Computed values

gas-phase reaction Ru(Me-amd)2(CO)2 → RuH(Me-amd)(CO)2 + CH3NC(CH3)NCH2, Me-amd: N,N'-dimethylacetamidinate / rev-vdW-DF2//PBE0-D3(BJ) (remark: not checked against measurements) / reaction enthalpy at 298 K: 196.3 kJ mol⁻¹
gas-phase silyl group transfer between SiH(CH3)3 and Si2H6 producing CH3SiH(CH3)SiH3 and SiH3CH3 / ωB97M-V//ωB97X-D3(BJ) (remark: not checked against measurements) / enthalpy of activation at 298 K (singlet pathway, from separated reactants): 344.2 kJ mol⁻¹
cleavage of the Si–C bond in Si(OH)3-CH2SiH3 (model cluster for SiC or SiCO) by aqueous HF2⁻, no further explicit waters, etchant at 1 mol/L, associative path / PBE0-D3(BJ)/SMD//B3LYP-D4 (remark: this method missed its lab check; with so few waters the separated reactants lie too high, so the etchant seems too reactive) / Gibbs free energy of association of the separated reactants into the reactant complex at 25 °C: -4.1 kJ mol⁻¹ / G(TS1) − G(separated reactants) for Si–F formation at 25 °C: 46.4 kJ mol⁻¹ / Gibbs energy of the addition intermediate at 25 °C measured from the isolated reactants: 28.0 kJ mol⁻¹ / ΔG‡(TS2) with respect to the separated reactants for Si–C scission with H transfer at 25 °C: 120.3 kJ mol⁻¹ / ΔG(separated reactants → product complex) at 25 °C: -89.0 kJ mol⁻¹
N adatom on Al-terminated RuAl(100) / rev-vdW-DF2 / shortest adsorbate-to-substrate N–Al bond distance: 2.04 Å / shortest adsorbate-to-substrate N–Ru bond distance: 2.33 Å
zincblende Al0.75Sc0.25N with 8.33% B cation substitution, stress-free, one quasi-random Al32Sc12B4N48 cell / r²SCAN+rVV10 (remark: not checked against measurements) / relative energy (wurtzite phase = 0): 94.8 meV per formula unit
amorphous TiO2 surface with an OH density of 4.1 nm⁻², reaction [C5H5N]H* + HfCl4 → [C5H5N]HfCl3* + HCl at a full inhibitor layer of pyridine (bound by pyridine + H* → C5H6N*; 1.4 per nm²), less one molecule per cell,, 1.46 nm² cell / r²SCAN+rVV10 (remark: not checked against measurements; one patch of a glass that a learned potential made) / ΔE‡ relative to the separated reactants: 0.49 eV / activation barrier relative to the adsorbed state: 2.89 eV / reaction energy from the separated reactants to the separated products: -0.12 eV
SrNi2Sb2 in #139, r2SCAN structure / HSE06 + Boltzmann transport with a constant mean free path (remark: not checked against measurements) / transverse orbital magnetoresistance ratio averaged over three axes for field times mean free path of 100 T nm: 0.74 % / transverse orbital magnetoresistance ratio averaged over three axes for field times mean free path of 1000 T nm: 23 % / orbital LMR at B × MFP = 100 T nm (mean of three axes): 0.17 % / orbital LMR at B × MFP = 1000 T nm (mean of three axes): 6.4 %
gas-phase dissociative ionization e⁻ + SnCl3(NHMe) → SnCl3⁺ + NHMe + 2 e⁻ / B2GP-PLYP-D3(BJ)//ωB97X-D3(BJ) (remark: not checked against measurements) / thermochemical reaction threshold ΔE(0 K): 11.42 eV
a-InGaZnO4, O atom (neighbours Ga at 1.88 Å (which has 5 O), Zn at 2.10 Å (5 O), In at 2.14 Å (5 O), In at 2.35 Å (5 O); 2.62 Å from the defect) at an O vacancy (charge 0; the missing O was bonded to 3 In and 1 Zn; nearest metals Zn at 1.6 Å, In at 2.0 Å, In at 2.3 Å, In at 2.5 Å and Zn at 3.0 Å) / r²SCAN with a full core hole (remark: such values missed their lab check; a learned potential made the glass) / O K-edge XAS onset shift vs. the same atom in the defect-free structure: -0.70 eV / shift of the intensity-weighted mean energy of the O K-edge absorption vs. the same atom with the defect absent: 0.06 eV
clean TiN(100), reaction MoCp2H2 → MoH2(C5H5)* + C5H5* (MoCp2H2 = bis(cyclopentadienyl)dihydridomolybdenum) at a full inhibitor layer of bis(dimethylamino)dimethylsilane (bound by SiMe2(NMe2)2 → SiC4H12N* + C2H6N*; 1.1 per nm²), less one molecule per cell,, 1.78 nm² cell, gas at 10 Pa / transition-state theory on rev-vdW-DF2//r²SCAN+rVV10 (remark: not checked against measurements; a spectator ligand has slipped on or left its metal; an unconfirmed saddle; its electronic state is in doubt; with estimated vibrations) / log10 of the net rate per site in s⁻¹ at 150 °C, ignoring competing reactions: -6.4 / log10 of the net rate per site in s⁻¹ at 250 °C, ignoring competing reactions: -2.7 / log10 of the net rate per site in s⁻¹ at 350 °C, ignoring competing reactions: -0.3
reaction AlI* → Al* + I* on Al/Ni-terminated NiAl(110) precovered with 10.7 O per nm², 0.94 nm² cell / RPBE//rev-vdW-DF2 (remark: this method puts whole depositions too far uphill; the surface itself rearranges) / surface reaction energy ΔE, each adsorbate in its own cell: 1.48 eV
a-Si3N4 with 4.3 NH2/nm² and 4.3 NH/nm², reaction [C5H7O2]* + MoCl5 → Cl* + [C5H7O2]MoCl4 at a full inhibitor layer of acetylacetone (enol) (bound by Hacac + NH2* → C5H7O2* + NH3; 3.4 per nm²), 1.16 nm² cell, gas at 10 Pa / transition-state theory on r²SCAN+rVV10 (remark: not checked against measurements; a higher saddle may lie on the way; from a constrained structure, not a true saddle; its edge-sharing tetrahedra may be unusually reactive; one patch of a glass that a learned potential made; the slab has a lower form; with estimated vibrations) / Arrhenius activation energy referenced to the adsorbed state at 400 °C: 4.12 eV / log10 of the attempt frequency for reaction from the adsorbed state in s⁻¹ at 400 °C: 13.2 / log10(k/s⁻¹) from the adsorbed state at 400 °C: -17.7 / log10 of the rate constant of the reverse reaction in s⁻¹ at 400 °C: -7.9 / log10 of the reaction probability per impingement at T = 400 °C: -25.9
a-Ga2O3, Ga atom (neighbours O at 1.85, 1.89, 1.95 and 2.02 Å; H at 1.64 Å; nearest metal Ga at 3.17 Å; 1.64 Å from the defect) at interstitial H (charge -1; as H on metal; nearest metals Ga at 1.6 Å, Ga at 1.7 Å, Ga at 2.5 Å, Ga at 2.6 Å and Ga at 3.2 Å) / HSE06 on r²SCAN geometries (remark: such values missed their lab check; a learned potential made the glass; usually not the lowest form at this charge) / ⁷¹Ga C_Q: -21.5 MHz / EFG asymmetry parameter η: 0.62
gas-phase EI fragmentation pathway CHFClI + e⁻ → CFClI + H⁺ + 2e⁻ / CCSD(T)//ωB97X-D3(BJ) / thermochemical reaction threshold ΔE(0 K): 17.66 eV
amorphous oxide with a metal composition of In:Ga:Zn = 4:2:3, In atom (bonded to 6 O at 2.11 to 2.23 Å), defect-free, quenched sample 6 / r²SCAN with semicore states (remark: such values missed their lab check, which had only other elements; a learned potential made the glass) / indium-115 quadrupolar coupling C_Q: -124 MHz
interstitial H in non-crystalline Ga-Zn oxide of metal ratio Ga:Zn = 1:5, charge -1, as a hydroxyl whose O is bonded to Zn at 2.01 Å, Zn at 2.03 Å, Zn at 2.06 Å, with the next O 1.84 Å from H / r2SCAN (remark: a learned potential made the glass; this method's wavenumbers just missed their lab check) / ω(O-H), harmonic stretch: 3424 cm-1 / d(O–H): 0.980 Å / Bader net charge on hydrogen: 0.60 e
an adatom of Au on free-standing monolayer 2H-MoS2 / dielectric-dependent range-separated hybrid r²SCAN (remark: such values missed their lab check) / (+/0) level relative to the valence band maximum: 0.93 eV / (+/0) level's depth below the conduction band minimum: 1.83 eV / ε(+1/0) − E_vac: -5.73 eV / (0/-) level relative to the valence band maximum: 2.47 eV / (0/-) level's depth below the conduction band minimum: 0.28 eV / ε(0/-1) − E_vac: -4.19 eV
zinc-blende BP, Co_i center / DD-RSH-CAM (remark: a lower state may be missing; a further charge may be stable; this method missed its lab check) / maximum stable charge state: 1 e / lower end of the stable charge-state range: 0.00 e
Cl adatom on Si-terminated NbSi2(10-12) / r²SCAN+rVV10//rev-vdW-DF2 (remark: the same calculation in rev-vdW-DF2 missed its lab check on binding energies) / harmonic free energy of adsorption at 10 Pa and 200 °C: -2.80 eV / harmonic free energy of adsorption at 10 Pa and 300 °C: -2.59 eV / harmonic free energy of adsorption at 10 Pa and 400 °C: -2.38 eV
Ge-I, Va_Ge center, at the measured lattice, charge -1, spin 1/2, about Cs symmetry, nucleus: Ge with 3 Ge at 2.49 Å, with the most spin / r²SCAN on HSE06 geometries (remark: probably depends on the cell's size; sensitive to the k-mesh) / spin density integrated over the atom's Voronoi cell: 0.260 electrons
gaseous RhBr3, name: rhodium tribromide / ωB97M-V without VV10//ωB97X-D3(BJ) (remark: a ground state's spin is unsure) / electric dipole moment: 2.05 D
Al(CH3)3F(a) + RuF4(a) → Al(CH3)2F(a) + Ru(CH3)F4(a) on a Ru(0001) surface / optB88-vdW//rev-vdW-DF2 (remark: the same calculation in rev-vdW-DF2 missed its lab check; a bond is so stretched that an adsorbate may be little more than its pieces; a pose with a barely broken bond is lower; the path may not begin at the reactant's pose; only an estimate, as no saddle converged; a reactant or product has no intact minimum; further bonds break past the saddle) / barrier height from the separately adsorbed reactants: 1.29 eV
conversion of H2O2 and GeH(OH)2(GeH3) to H2O and GeH(OH)2(OGeH3) in an aqueous medium, undissociated molecules at 1 mol/L in pure water, no explicit solvent / r²SCAN-D4/SMD//B3LYP-D4 (remark: checked against only a few measurements) / Gibbs free energy of reaction at 25 °C: -367.5 kJ mol⁻¹
gaseous CaF, name: calcium monofluoride / ωB97M-V//ωB97X-D3(BJ) / cation relaxation energy (E_relaxed − E_neutral geometry): -0.06 eV / change in anion energy upon geometry optimization from the neutral structure: -0.03 eV